When a loss peak (mostly the Si-H stretch of SiH bonded to three Si) in the infrared difference spectrum (after less before, reacting groups only, field normal to the surface, 20 cm-1 line width) of the step Si-H* + AlMe3 → Si-AlMe2* + CH4 on (2×1)-reconstructed Si(100) surface with each dimer atom capped by a single H (cell area 1.2 nm²) is calculated with r2SCAN+rVV10 (remark: the product may have lower forms), the harmonic wavenumber is 2156 cm-1.
We ran HSE06 at r2SCAN's lattice on an O vacancy next to a C atom occupying a Si lattice site in low quartz (silica) (charge +2, C1 symmetry, local vibrational mode: the 2nd highest of 2 found about its light atoms) (remark: its lab check passed, but had no case like this; further local modes may be missing) and found that its harmonic wavenumber is 1534 cm-1.
When gaseous ReO(OH)⁺ (quartet, cation of: hydroxooxorhenium) is calculated with ωB97X-D3(BJ), the harmonic wavenumber (mode 1 of 6 in ascending order) is 187 cm-1, the harmonic wavenumber (mode 2 of 6 in ascending order) is 572 cm-1, the harmonic wavenumber (mode 3 of 6 in ascending order) is 650 cm-1, the harmonic wavenumber (mode 4 of 6 in ascending order) is 850 cm-1, the harmonic wavenumber (mode 5 of 6 in ascending order) is 1133 cm-1 and the harmonic wavenumber (mode 6 of 6 in ascending order) is 3802 cm-1.
When the band of the bend of NH bonded to three Al (the 3rd highest in wavenumber of 3 such; 2 modes per cell) at the reacting site after the step N-H* + HfCl4 → N-HfCl3* + HCl on (NH2 + H)/AlN(10-10) at full coverage (one NH2 atop each surface Al, one H atop each surface N) (cell area 0.9 nm²) is calculated with DFT-PBEsol (remark: the product may have lower forms), the harmonic wavenumber (intensity-weighted mean) is 912 cm-1.
We ran PBEsol at r2SCAN's lattice on interstitial O next to interstitial O in m-zirconia (charge +2, C1 symmetry, local vibrational mode: the highest of 2, mainly a stretch of O-O) (remark: its lab check passed, but had no case like this) and found that its harmonic wavenumber is 887 cm-1.
We ran rev-vdW-DF2 on the band of the antisymmetric N-H stretch of weakly hydrogen-bonded NH2 bonded to Si (one mode per cell) at the reacting site after the step N-H* + SiH3(NiPr2) → N-SiH3* + HNiPr2 on β-Si3N4(0001) with 6.0 NH2 and 6.0 NH per nm² (1.5 nm² cell) (remark: such values missed their lab check in r2SCAN+rVV10; the product may have lower forms) and found that its harmonic wavenumber is 3491 cm-1.
We ran HSE06 at r2SCAN's lattice on Si on Hf's site next to Sn on Hf's site in monoclinic HfO2 (space group P21/c) (charge -2, C1 symmetry, local vibrational mode: the 2nd highest of 3) (remark: its lab check passed, but had no case like this; the structure may be metastable in r2SCAN) and found that its harmonic wavenumber is 891 cm-1.
When the band of the Hf-N stretch of N bonded to two C and Hf (mixed with the rock of CH3 bonded to N; the lower in wavenumber of 2 such; one mode per cell) at the reacting site after the step Ge-H* + Hf(NEtMe)4 → Ge-Hf(NEtMe)3* + HNEtMe on Ge(100)-(2×1), with one H on each dimer atom (1.3 nm² cell) is calculated with r2SCAN+rVV10 (remark: the product may have lower forms), the harmonic wavenumber is 512 cm-1 and the harmonic wavenumber with D in place of H is 461 cm-1.
We ran ωB97X-D3(BJ) on gaseous SeI3⁻ (singlet, anion of: selenium triiodide) and found that its harmonic wavenumber (mode 1 of 6 in ascending order) is 51 cm-1, its harmonic wavenumber (mode 2 of 6 in ascending order) is 68 cm-1, its harmonic wavenumber (mode 3 of 6 in ascending order) is 81 cm-1, its harmonic wavenumber (mode 4 of 6 in ascending order) is 126 cm-1, its harmonic wavenumber (mode 5 of 6 in ascending order) is 139 cm-1 and its harmonic wavenumber (mode 6 of 6 in ascending order) is 275 cm-1.
When C on O's site in beta-Ga2O3 (space group C2/m) (charge 0, at a 3-fold site of O, Cs symmetry, local vibrational mode: the only one) is calculated with RPBE at r2SCAN's lattice (remark: its lab check passed, but had no case like this; may lie within the host's longitudinal optical band), the harmonic wavenumber is 820 cm-1.
When interstitial C next to interstitial C in 4H-silicon carbide (4H polytype, charge 0, Cs symmetry, local vibrational mode: the highest of 7, shared by the defect's C and C) is calculated with HSE06 at r2SCAN's lattice, the harmonic wavenumber is 1636 cm-1.
When a Ta atom occupying a Mo lattice site next to a N atom occupying a S lattice site in molybdenite (molybdenum disulfide) (space group #194) (2H polytype, at the measured lattice, charge 0, Cs symmetry, local vibrational mode: the 3rd highest of 4) is calculated with DFT-r2SCAN, the harmonic wavenumber is 538 cm-1 and the harmonic wavenumber (¹⁵N in place of ¹⁴N at the defect's N) is 521 cm-1.